Q: What does rev-vdW-DF2 give for orthorhombic PHF₂ in P2₁2₁2₁, #19 (biaxially strained by -2.25% in the (001) plane)?
A: The atomic volume is 12.9 Å³ per atom.

Task: estimate the DFT-PBEsol result for monoclinic W₂InAgO₈ in P2, #3.
Answer: ΔHf -1.83 eV/atom

Task: estimate the HSE06@PBE result for CuAu-I GaAlAs₂.
Answer: calculated Eg 1.58 eV

Task: estimate the DFT-PBEsol result for orthorhombic PtCo₅Fe₄ in Cmmm, #65 (uniaxially strained by -1% along [001]).
Answer: atomic volume 11.4 Å³ per atom

Task: estimate the DFT-PBEsol result for a sheet of SnSe2.
Answer: mean distance to the closest neighbouring atom 2.710 Å, vertical distance between the top and bottom atoms 3.178 Å, unit cell dimension a 3.803 Å and mean Se-site bond distance (CN = 3) 2.710 Å

Q: What does vdW-DF-cx give for monoclinic TiSiO₄ in P2₁/c, #14?
A: The atomic volume is 9.2 Å³ per atom.

Task: estimate the DFT-r2SCAN result for cubic FeTiSr₂O₆ in Fm3̄m, #225 (uniaxially strained by -1.5% along [110]) (remark: doubtful).
Answer: total energy per atom referenced to zero strain 0.610 meV per atom

Q: What does DFT-PBEsol give for orthorhombic TiSi in Cmmm, #65 (under biaxial strain of +2.4% in the (100) plane, other dimensions fixed)?
A: The DOS within ~0.2 eV of EF is 0.595 states/eV per atom, the total energy per atom referenced to zero strain is 14.48 meV per atom and the mean in-plane normal stress in the tension-positive convention is 6.731 GPa.

Q: What does MS2 give for tetragonal Ru₂MoTi in P4/mmm, #123 (constrained to the TiTaRu₂ lattice)?
A: The DOS within ~0.2 eV of EF is 0.802 states/eV per atom and the mean Fermi velocity ⟨vF⟩ is 3.524 10⁵ m/s.

Q: What does DFT-r2SCAN give for Heusler Co₂FeGe in Fm3̄m, #225 (remark: doubtful)?
A: The DOS within ~0.2 eV of EF is 0.154 states/eV per atom and the electron spin polarization in an energy window around EF is 92.91 %.

Q: What does PET-OMat-S (machine-learned potential) give for cubic EuTe in Fm3̄m, #225 (uniaxially strained by +1% along [111])?
A: The total energy per atom referenced to zero strain is 0.400 meV per atom and the uniaxial tensile stress (negative in compression) is 0.378 GPa.

Task: estimate the DFT-PBE result for orthorhombic Ti₂Nb₂CN₃ in Cmmm, #65 (uniaxially strained by -1.5% along [001]).
Answer: atomic volume 10.4 Å³ per atom